Calculations on the surface reaction Al(C2H5)2Cl_ads → Al(C2H5)Cl_ads + C2H5_ads at the Al/Ir-terminated (110) surface of IrAl with RPBE//rev-vdW-DF2 yield an activation barrier from the adsorbed reactant of 0.07 eV and an energy of the transition state relative to the gas-phase reactant of -0.70 eV.
Calculations on SiH2OH(ads) → SiH2(ads) + OH(ads) on Ru(0001) with optB88-vdW//rev-vdW-DF2 (remark: the same calculation in rev-vdW-DF2 missed its lab check; a bond is so stretched that an adsorbate may be little more than its pieces; the barrier may be far too high, as the path may not begin at the reactant's lowest pose) yield an activation barrier from the adsorbed reactant of 1.06 eV.